Computed values

When SrPdSb₃ (I4mm, tetragonal) is calculated with GGA-PBEsol, the density of electronic states g(E) within roughly 0.2 eV on either side of the Fermi level is 0.406 states/eV per atom, the GH is 12.83 GPa, the Hill Young's modulus EH is 36.13 GPa, the c11 is 87.64 GPa, the c12 is 66.06 GPa and the c13 is 49.07 GPa.

We ran HSE06 hybrid DFT on ZrPdCuIn (F4̄3m, cubic) and found that its density of electronic states g(E) within roughly 0.2 eV on either side of the Fermi level is 0.257 states/eV per atom and its mean Fermi velocity ⟨vF⟩ is 6.314 10⁵ m/s.

When MnGeSe3 (Cmcm) is calculated with r2SCAN meta-GGA, the density of electronic states g(E) within roughly 0.2 eV on either side of the Fermi level is 0.502 states/eV per atom, the spin polarization near the Fermi level is 43.41 % and the largest atomic spin magnetic moment is 3.652 μ_B.

We ran HSE06 hybrid DFT on NbNi5 (C2/m) and found that its density of electronic states g(E) within roughly 0.2 eV on either side of the Fermi level is 0.427 states/eV per atom.

When Co₂NiGa (P4/mmm, tetragonal) is calculated with r2SCAN meta-GGA, the density of electronic states g(E) within roughly 0.2 eV on either side of the Fermi level is 0.736 states/eV per atom, the mean Fermi velocity ⟨vF⟩ is 2.441 10⁵ m/s, the spin polarization near the Fermi level is -55.44 % and the largest atomic spin magnetic moment is 1.762 μ_B.

When MgSc₄Co₅ (P4/mmm, tetragonal) is calculated with optB88-vdW, the density of electronic states g(E) within roughly 0.2 eV on either side of the Fermi level is 0.497 states/eV per atom.

When Ba₂Li₆In (P3̄m1, trigonal) (-1.5% [0001] uniaxial strain) is calculated with GGA-PBEsol (remark: doubtful: the k-mesh, or the interpolation on it, may be too coarse), the density of electronic states g(E) within roughly 0.2 eV on either side of the Fermi level is 0.647 states/eV per atom, the total energy per atom referenced to zero strain is 0.341 meV per atom and the uniaxial stress (+ tensile, − compressive) is -0.123 GPa.

We ran BEEF-vdW on RuCo₄NiPt₂ (R3̄m, rhombohedral) and found that its density of electronic states g(E) within roughly 0.2 eV on either side of the Fermi level is 1.576 states/eV per atom, its spin polarization near the Fermi level is -74.38 % and its largest atomic spin magnetic moment is 1.934 μ_B.

We ran rev-vdW-DF2 on TiOCl (Pmmn, orthorhombic) (remark: doubtful: the average over energy may be far from the value at the Fermi level itself, and can even change the other way) and found that its density of electronic states g(E) within roughly 0.2 eV on either side of the Fermi level is 0.521 states/eV per atom.

When CaGdSeS (P4mm) is calculated with HSE06 hybrid DFT (remark: not the ground state), the density of electronic states g(E) within roughly 0.2 eV on either side of the Fermi level is 0.249 states/eV per atom, the spin polarization near the Fermi level is 9.26 % and the largest atomic spin magnetic moment is 7.111 μ_B.

When FeIrNiGa (F-43m) is calculated with r2SCAN meta-GGA, the density of electronic states g(E) within roughly 0.2 eV on either side of the Fermi level is 0.870 states/eV per atom, the mean Fermi velocity ⟨vF⟩ is 2.869 10⁵ m/s, the spin polarization near the Fermi level is -57.20 % and the largest atomic spin magnetic moment is 3.246 μ_B.

We ran WC on Hf₂CrZn (P4/mmm, tetragonal) and found that its density of electronic states g(E) within roughly 0.2 eV on either side of the Fermi level is 1.023 states/eV per atom and its mean Fermi velocity ⟨vF⟩ is 2.956 10⁵ m/s.

When TiMo₂S₂Se₄ (P3m1, trigonal) is calculated with vdW-DF3-opt1, the density of electronic states g(E) within roughly 0.2 eV on either side of the Fermi level is 0.274 states/eV per atom.

We ran DFT-LDA on TiTa₂NiSi₄ (Pmm2, orthorhombic) (under an applied pressure of 1.5 GPa) and found that its density of electronic states g(E) within roughly 0.2 eV on either side of the Fermi level is 0.661 states/eV per atom.

When NbNi (Pmma, orthorhombic) is calculated with GGA-PBEsol, the density of electronic states g(E) within roughly 0.2 eV on either side of the Fermi level is 1.093 states/eV per atom and the mean Fermi velocity ⟨vF⟩ is 2.992 10⁵ m/s.

We ran DFT-LDA on NiRu2Ge2 (P4/mbm) (at 5 GPa) and found that its density of electronic states g(E) within roughly 0.2 eV on either side of the Fermi level is 0.811 states/eV per atom.

We ran GGA-PBEsol on A15 Nb and found that its density of electronic states g(E) within roughly 0.2 eV on either side of the Fermi level is 1.427 states/eV per atom.

When Ru₂CoNiSi₄ (Cmmm, orthorhombic) (+1.5% biaxial strain in (010), no Poisson relaxation) is calculated with DFT-LDA (remark: doubtful: the average over energy may be far from the value at the Fermi level itself, and can even change the other way), the density of electronic states g(E) within roughly 0.2 eV on either side of the Fermi level is 0.665 states/eV per atom.

We ran rSCAN on CrMn₂AlB₄ (Pmmm, orthorhombic) and found that its density of electronic states g(E) within roughly 0.2 eV on either side of the Fermi level is 0.495 states/eV per atom.

When Nb₃In (P6₃/mmc, hexagonal) is calculated with GGA-PBEsol, the density of electronic states g(E) within roughly 0.2 eV on either side of the Fermi level is 1.307 states/eV per atom.

We ran GGA-PBEsol on MoRh6Sn (P4/mmm) and found that its density of electronic states g(E) within roughly 0.2 eV on either side of the Fermi level is 0.628 states/eV per atom.

We ran r2SCAN meta-GGA on γ''-NbNi₃ (+1.5% biaxial strain in (001), no Poisson relaxation) and found that its density of electronic states g(E) within roughly 0.2 eV on either side of the Fermi level is 0.411 states/eV per atom, its mean Fermi velocity ⟨vF⟩ is 4.112 10⁵ m/s, its total energy per atom referenced to zero strain is 7.774 meV per atom and its avg. in-plane stress (+ = tension) is 7.100 GPa.

We ran r2SCAN meta-GGA on La₂N (P6₃mc, hexagonal) and found that its density of electronic states g(E) within roughly 0.2 eV on either side of the Fermi level is 0.926 states/eV per atom.

When Cu₃In₂Sn₃ (R3̄m, rhombohedral) (using the Ag₃In₂Sn₃ cell parameters) is calculated with DFT-LDA (remark: doubtful), the density of electronic states g(E) within roughly 0.2 eV on either side of the Fermi level is 0.351 states/eV per atom.